At the r²SCAN + a Boltzmann size-effect model level, L21 Ni2HfAl (single-crystalline, (110) top surface, in-plane current with I ⟂ [1-10], specularity parameter p = 0 at all surfaces) (remark: not checked against measurements; its bulk resistivity comes from a calculation that missed its lab check) shows an electrical resistivity at T = 295 K for a square cross-section interconnect line with 5 nm width of 47.9 uOhm cm, an electrical resistivity at T = 295 K for a square cross-section interconnect line with 10 nm width of 43.4 uOhm cm and an electrical resistivity at T = 295 K for a square cross-section interconnect line with 20 nm width of 41.0 uOhm cm.
At the r²SCAN + a Boltzmann size-effect model level, Heusler MgNi2In in Fm-3m (single-crystalline, (111) top surface, in-plane current with I ⟂ [10-1], specularity parameter p = 0 at all surfaces) (remark: not checked against measurements; its bulk resistivity comes from a calculation that missed its lab check) shows an electrical resistivity at T = 295 K for a square cross-section interconnect line with 5 nm width of 21.4 uOhm cm, an electrical resistivity at T = 295 K for a square cross-section interconnect line with 10 nm width of 14.1 uOhm cm and an electrical resistivity at T = 295 K for a square cross-section interconnect line with 20 nm width of 10.3 uOhm cm.
According to r²SCAN + a Boltzmann size-effect model, tetragonal SnP (no grain boundaries, completely diffuse surface scattering, orientation average) (remark: not checked against measurements; its bulk resistivity comes from a calculation that missed its lab check) has an electrical resistivity at T = 295 K for a square cross-section interconnect line with 5 nm width of 96.6 uOhm cm, an electrical resistivity at T = 295 K for a square cross-section interconnect line with 10 nm width of 58.1 uOhm cm, an electrical resistivity at T = 295 K for a square cross-section interconnect line with 20 nm width of 38.7 uOhm cm and an electrical resistivity at T = 295 K for a square cross-section interconnect line with 50 nm width of 27.5 uOhm cm.
According to r²SCAN + a Boltzmann size-effect model, YRu2Si2 in I4/mmm ((101) top surface, current along [010], single crystal with fully diffuse surfaces) (remark: not checked against measurements; its bulk resistivity comes from a calculation that missed its lab check) has an electrical resistivity at T = 295 K for a square cross-section interconnect line with 5 nm width of 58.9 uOhm cm, an electrical resistivity at T = 295 K for a square cross-section interconnect line with 10 nm width of 38.0 uOhm cm and an electrical resistivity at T = 295 K for a square cross-section interconnect line with 20 nm width of 27.6 uOhm cm.
According to RPBE + a Boltzmann size-effect model, L10 CuAu in P4/mmm ((110) top surface, current in that plane and perpendicular to [001], single crystal with fully diffuse surfaces) (remark: not checked against measurements; its bulk resistivity comes from a calculation that missed its lab check; the lattice has imaginary phonons at 295 K in one or more functionals) has an electrical resistivity at T = 295 K for a square cross-section interconnect line with 5 nm width of 20.1 uOhm cm, an electrical resistivity at T = 295 K for a square cross-section interconnect line with 10 nm width of 11.6 uOhm cm and an electrical resistivity at T = 295 K for a square cross-section interconnect line with 20 nm width of 7.28 uOhm cm.
At the r²SCAN + a Boltzmann size-effect model level, α′-Ag3In in Pm-3m (single-crystalline, (110) top surface, in-plane current with I ⟂ [001], specularity parameter p = 0 at all surfaces) (remark: not checked against measurements; its bulk resistivity comes from a calculation that missed its lab check) shows an electrical resistivity at T = 295 K for a square cross-section interconnect line with 5 nm width of 22.4 uOhm cm, an electrical resistivity at T = 295 K for a square cross-section interconnect line with 10 nm width of 14.2 uOhm cm and an electrical resistivity at T = 295 K for a square cross-section interconnect line with 20 nm width of 9.92 uOhm cm.
According to r²SCAN + a Boltzmann size-effect model, L12 NbZn3 ((110)-oriented single crystal, current direction [001], completely diffuse boundary scattering at the surfaces) (remark: not checked against measurements; its bulk resistivity comes from a calculation that missed its lab check) has an electrical resistivity at T = 295 K for a square cross-section interconnect line with 5 nm width of 45.2 uOhm cm, an electrical resistivity at T = 295 K for a square cross-section interconnect line with 10 nm width of 28.3 uOhm cm and an electrical resistivity at T = 295 K for a square cross-section interconnect line with 20 nm width of 19.7 uOhm cm.
According to r²SCAN + a Boltzmann size-effect model, CaAg in Cmcm (single-crystalline, (111) top surface, in-plane current with I ⟂ [1-10], specularity parameter p = 0 at all surfaces) (remark: not checked against measurements; its bulk resistivity comes from a calculation that missed its lab check) has an electrical resistivity at T = 295 K for a square cross-section interconnect line with 5 nm width of 41.3 uOhm cm, an electrical resistivity at T = 295 K for a square cross-section interconnect line with 10 nm width of 25.9 uOhm cm and an electrical resistivity at T = 295 K for a square cross-section interconnect line with 20 nm width of 18.0 uOhm cm.
According to r²SCAN + a Boltzmann size-effect model, NiSi in Pmmn ((011)-oriented top face, current lying in the (011) plane and normal to [100], single-crystalline, specularity p = 0, a axis shorter than b) (remark: not checked against measurements; its bulk resistivity comes from a calculation that missed its lab check) has an electrical resistivity at T = 295 K for a square cross-section interconnect line with 5 nm width of 32.5 uOhm cm, an electrical resistivity at T = 295 K for a square cross-section interconnect line with 10 nm width of 20.4 uOhm cm and an electrical resistivity at T = 295 K for a square cross-section interconnect line with 20 nm width of 14.2 uOhm cm.
According to r²SCAN + a Boltzmann size-effect model, Li5Ni3N3 in P-62m ((10-11) top surface, current in that plane and perpendicular to [-12-10], single crystal with fully diffuse surfaces) (remark: not checked against measurements; its bulk resistivity comes from a calculation that missed its lab check) has an electrical resistivity at T = 295 K for a square cross-section interconnect line with 5 nm width of 520 uOhm cm, an electrical resistivity at T = 295 K for a square cross-section interconnect line with 10 nm width of 273 uOhm cm and an electrical resistivity at T = 295 K for a square cross-section interconnect line with 20 nm width of 150 uOhm cm.
According to r²SCAN + a Boltzmann size-effect model, ScCu2Si2 in I4/mmm (single-crystalline, (101) top surface, in-plane current with I ⟂ [010], specularity parameter p = 0 at all surfaces) (remark: not checked against measurements; its bulk resistivity comes from a calculation that missed its lab check) has an electrical resistivity at T = 295 K for a square cross-section interconnect line with 5 nm width of 45.7 uOhm cm, an electrical resistivity at T = 295 K for a square cross-section interconnect line with 10 nm width of 28.2 uOhm cm and an electrical resistivity at T = 295 K for a square cross-section interconnect line with 20 nm width of 19.2 uOhm cm.
According to r²SCAN + a Boltzmann size-effect model, B19 AuCd in Pmma ((110)-oriented single crystal, current direction [001], completely diffuse boundary scattering at the surfaces) (remark: not checked against measurements; its bulk resistivity comes from a calculation that missed its lab check) has an electrical resistivity at T = 295 K for a square cross-section interconnect line with 5 nm width of 30.3 uOhm cm, an electrical resistivity at T = 295 K for a square cross-section interconnect line with 10 nm width of 18.8 uOhm cm and an electrical resistivity at T = 295 K for a square cross-section interconnect line with 20 nm width of 13.2 uOhm cm.
At the r²SCAN + a Boltzmann size-effect model level, Pd5ZnP in P4/mmm (single-crystalline, (001) top surface, in-plane current with I ⟂ [100], specularity parameter p = 0 at all surfaces) (remark: not checked against measurements; its bulk resistivity comes from a calculation that missed its lab check) shows an electrical resistivity at T = 295 K for a square cross-section interconnect line with 5 nm width of 42.1 uOhm cm, an electrical resistivity at T = 295 K for a square cross-section interconnect line with 10 nm width of 27.3 uOhm cm and an electrical resistivity at T = 295 K for a square cross-section interconnect line with 20 nm width of 19.8 uOhm cm.
At the RPBE + a Boltzmann size-effect model level, L21 ScNi2In (no grain boundaries, completely diffuse surface scattering, orientation average) (remark: not checked against measurements; its bulk resistivity comes from a calculation that missed its lab check) shows an electrical resistivity at T = 295 K for a square cross-section interconnect line with 5 nm width of 34.8 uOhm cm, an electrical resistivity at T = 295 K for a square cross-section interconnect line with 10 nm width of 24.6 uOhm cm, an electrical resistivity at T = 295 K for a square cross-section interconnect line with 20 nm width of 19.6 uOhm cm and an electrical resistivity at T = 295 K for a square cross-section interconnect line with 50 nm width of 16.8 uOhm cm.
At the r²SCAN + a Boltzmann size-effect model level, L12 Pt3Ag in Pm-3m ((110) top surface, current along [001], single crystal with fully diffuse surfaces) (remark: not checked against measurements; its bulk resistivity comes from a calculation that missed its lab check) shows an electrical resistivity at T = 295 K for a square cross-section interconnect line with 5 nm width of 26.6 uOhm cm, an electrical resistivity at T = 295 K for a square cross-section interconnect line with 10 nm width of 18.2 uOhm cm and an electrical resistivity at T = 295 K for a square cross-section interconnect line with 20 nm width of 13.7 uOhm cm.
At the r²SCAN + a Boltzmann size-effect model level, LiPd in P-6m2 ((11-20) top surface, current in that plane and perpendicular to [0001], single crystal with fully diffuse surfaces) (remark: not checked against measurements; its bulk resistivity comes from a calculation that missed its lab check) shows an electrical resistivity at T = 295 K for a square cross-section interconnect line with 5 nm width of 19.2 uOhm cm, an electrical resistivity at T = 295 K for a square cross-section interconnect line with 10 nm width of 10.6 uOhm cm and an electrical resistivity at T = 295 K for a square cross-section interconnect line with 20 nm width of 6.27 uOhm cm.
At the r²SCAN + a Boltzmann size-effect model level, Ni3Sn in P63/mmc ((10-11) top surface, current along [-12-10], single crystal with fully diffuse surfaces) (remark: not checked against measurements; its bulk resistivity comes from a calculation that missed its lab check) shows an electrical resistivity at T = 295 K for a square cross-section interconnect line with 5 nm width of 63.4 uOhm cm, an electrical resistivity at T = 295 K for a square cross-section interconnect line with 10 nm width of 40.4 uOhm cm and an electrical resistivity at T = 295 K for a square cross-section interconnect line with 20 nm width of 28.5 uOhm cm.
At the r²SCAN + a Boltzmann size-effect model level, B19 MoIr in Pmma ((001) top surface, current in that plane and perpendicular to [010], single crystal with fully diffuse surfaces) (remark: not checked against measurements; its bulk resistivity comes from a calculation that missed its lab check; the phonons aren't converged) shows an electrical resistivity at T = 295 K for a square cross-section interconnect line with 5 nm width of 22.5 uOhm cm, an electrical resistivity at T = 295 K for a square cross-section interconnect line with 10 nm width of 17.1 uOhm cm and an electrical resistivity at T = 295 K for a square cross-section interconnect line with 20 nm width of 14.1 uOhm cm.
According to RPBE + a Boltzmann size-effect model, YNi2Ge2 in I4/mmm (no grain boundaries, completely diffuse surface scattering, orientation average) (remark: not checked against measurements; its bulk resistivity comes from a calculation that missed its lab check) has an electrical resistivity at T = 295 K for a square cross-section interconnect line with 5 nm width of 52.0 uOhm cm, an electrical resistivity at T = 295 K for a square cross-section interconnect line with 10 nm width of 39.3 uOhm cm, an electrical resistivity at T = 295 K for a square cross-section interconnect line with 20 nm width of 33.0 uOhm cm and an electrical resistivity at T = 295 K for a square cross-section interconnect line with 50 nm width of 29.3 uOhm cm.
According to r²SCAN + a Boltzmann size-effect model, 4H-Ag in P63/mmc (single-crystalline, (11-20) top surface, in-plane current with I ⟂ [1-100], specularity parameter p = 0 at all surfaces) (remark: not checked against measurements) has an electrical resistivity at T = 295 K for a square cross-section interconnect line with 5 nm width of 24.1 uOhm cm, an electrical resistivity at T = 295 K for a square cross-section interconnect line with 10 nm width of 12.8 uOhm cm and an electrical resistivity at T = 295 K for a square cross-section interconnect line with 20 nm width of 7.13 uOhm cm.
At the PBEsol + a Boltzmann size-effect model level, W2CoB2 in Immm (no grain boundaries, completely diffuse surface scattering, orientation average) (remark: not checked against measurements; its bulk resistivity comes from a calculation that missed its lab check) shows an electrical resistivity at T = 295 K for a square cross-section interconnect line with 5 nm width of 40.0 uOhm cm, an electrical resistivity at T = 295 K for a square cross-section interconnect line with 10 nm width of 28.6 uOhm cm, an electrical resistivity at T = 295 K for a square cross-section interconnect line with 20 nm width of 23.0 uOhm cm and an electrical resistivity at T = 295 K for a square cross-section interconnect line with 50 nm width of 19.8 uOhm cm.
According to r²SCAN+SOC + a Boltzmann size-effect model, LiAg2Al in Fm-3m (no grain boundaries, completely diffuse surface scattering, orientation average) (remark: not checked against measurements; its bulk resistivity comes from a calculation that missed its lab check) has an electrical resistivity at T = 295 K for a square cross-section interconnect line with 5 nm width of 21.8 uOhm cm, an electrical resistivity at T = 295 K for a square cross-section interconnect line with 10 nm width of 13.3 uOhm cm, an electrical resistivity at T = 295 K for a square cross-section interconnect line with 20 nm width of 8.98 uOhm cm and an electrical resistivity at T = 295 K for a square cross-section interconnect line with 50 nm width of 6.37 uOhm cm.
At the PBEsol + a Boltzmann size-effect model level, ScGe in Cmcm (no grain boundaries, completely diffuse surface scattering, orientation average) (remark: not checked against measurements; its bulk resistivity comes from a calculation that missed its lab check) shows an electrical resistivity at T = 295 K for a square cross-section interconnect line with 5 nm width of 97.1 uOhm cm, an electrical resistivity at T = 295 K for a square cross-section interconnect line with 10 nm width of 63.6 uOhm cm, an electrical resistivity at T = 295 K for a square cross-section interconnect line with 20 nm width of 47.0 uOhm cm and an electrical resistivity at T = 295 K for a square cross-section interconnect line with 50 nm width of 37.6 uOhm cm.
According to r²SCAN + a Boltzmann size-effect model, AuAl in P21/m ((010) top surface, current along [100], single crystal with fully diffuse surfaces) (remark: not checked against measurements; its bulk resistivity comes from a calculation that missed its lab check) has an electrical resistivity at T = 295 K for a square cross-section interconnect line with 5 nm width of 42.1 uOhm cm, an electrical resistivity at T = 295 K for a square cross-section interconnect line with 10 nm width of 30.9 uOhm cm and an electrical resistivity at T = 295 K for a square cross-section interconnect line with 20 nm width of 24.8 uOhm cm.
At the r²SCAN + a Boltzmann size-effect model level, YNi4Si in Cmmm ((010) surface on top, [001] current flow, single-crystal, purely diffuse surfaces, a the shorter of the a and b axes) (remark: not checked against measurements; its bulk resistivity comes from a calculation that missed its lab check) shows an electrical resistivity at T = 295 K for a square cross-section interconnect line with 5 nm width of 34.5 uOhm cm, an electrical resistivity at T = 295 K for a square cross-section interconnect line with 10 nm width of 24.6 uOhm cm and an electrical resistivity at T = 295 K for a square cross-section interconnect line with 20 nm width of 19.6 uOhm cm.
According to RPBE + a Boltzmann size-effect model, TaPd2 in Immm (no grain boundaries, completely diffuse surface scattering, orientation average) (remark: not checked against measurements; its bulk resistivity comes from a calculation that missed its lab check) has an electrical resistivity at T = 295 K for a square cross-section interconnect line with 5 nm width of 46.2 uOhm cm, an electrical resistivity at T = 295 K for a square cross-section interconnect line with 10 nm width of 32.7 uOhm cm, an electrical resistivity at T = 295 K for a square cross-section interconnect line with 20 nm width of 25.7 uOhm cm and an electrical resistivity at T = 295 K for a square cross-section interconnect line with 50 nm width of 21.6 uOhm cm.
At the r²SCAN + a Boltzmann size-effect model level, Cu2Sb in P4/nmm ((111)-oriented single crystal, current direction [1-10], completely diffuse boundary scattering at the surfaces) (remark: not checked against measurements; its bulk resistivity comes from a calculation that missed its lab check) shows an electrical resistivity at T = 295 K for a square cross-section interconnect line with 5 nm width of 28.1 uOhm cm, an electrical resistivity at T = 295 K for a square cross-section interconnect line with 10 nm width of 18.2 uOhm cm and an electrical resistivity at T = 295 K for a square cross-section interconnect line with 20 nm width of 13.2 uOhm cm.
At the r²SCAN + a Boltzmann size-effect model level, D022-TiGa3 in I4/mmm ((001) top surface, current in that plane and perpendicular to [100], single crystal with fully diffuse surfaces) (remark: not checked against measurements; its bulk resistivity comes from a calculation that missed its lab check) shows an electrical resistivity at T = 295 K for a square cross-section interconnect line with 5 nm width of 45.0 uOhm cm, an electrical resistivity at T = 295 K for a square cross-section interconnect line with 10 nm width of 27.9 uOhm cm and an electrical resistivity at T = 295 K for a square cross-section interconnect line with 20 nm width of 19.2 uOhm cm.
At the r²SCAN + a Boltzmann size-effect model level, Heusler Cu2ZrAl in Fm-3m (averaged over orientations, single crystal with fully diffuse surfaces) (remark: not checked against measurements; its bulk resistivity comes from a calculation that missed its lab check) shows an electrical resistivity at T = 295 K for a square cross-section interconnect line with 5 nm width of 41.3 uOhm cm, an electrical resistivity at T = 295 K for a square cross-section interconnect line with 10 nm width of 28.6 uOhm cm, an electrical resistivity at T = 295 K for a square cross-section interconnect line with 20 nm width of 22.4 uOhm cm and an electrical resistivity at T = 295 K for a square cross-section interconnect line with 50 nm width of 18.9 uOhm cm.
According to r²SCAN + a Boltzmann size-effect model, rock-salt HfN in Fm-3m ((001) top surface, current in that plane and perpendicular to [110], single crystal with fully diffuse surfaces) (remark: not checked against measurements; its bulk resistivity comes from a calculation that missed its lab check) has an electrical resistivity at T = 295 K for a square cross-section interconnect line with 5 nm width of 28.2 uOhm cm, an electrical resistivity at T = 295 K for a square cross-section interconnect line with 10 nm width of 21.4 uOhm cm and an electrical resistivity at T = 295 K for a square cross-section interconnect line with 20 nm width of 18.2 uOhm cm.
At the r²SCAN + a Boltzmann size-effect model level, B19 WIr (single-crystalline, (010) top surface, in-plane current with I ⟂ [100], specularity parameter p = 0 at all surfaces) (remark: not checked against measurements; its bulk resistivity comes from a calculation that missed its lab check) shows an electrical resistivity at T = 295 K for a square cross-section interconnect line with 5 nm width of 30.2 uOhm cm, an electrical resistivity at T = 295 K for a square cross-section interconnect line with 10 nm width of 20.5 uOhm cm and an electrical resistivity at T = 295 K for a square cross-section interconnect line with 20 nm width of 15.7 uOhm cm.
At the r²SCAN+SOC + a Boltzmann size-effect model level, YPd2Si2 in I4/mmm (no grain boundaries, completely diffuse surface scattering, orientation average) (remark: not checked against measurements; its bulk resistivity comes from a calculation that missed its lab check) shows an electrical resistivity at T = 295 K for a square cross-section interconnect line with 5 nm width of 42.6 uOhm cm, an electrical resistivity at T = 295 K for a square cross-section interconnect line with 10 nm width of 29.6 uOhm cm, an electrical resistivity at T = 295 K for a square cross-section interconnect line with 20 nm width of 23.1 uOhm cm and an electrical resistivity at T = 295 K for a square cross-section interconnect line with 50 nm width of 19.2 uOhm cm.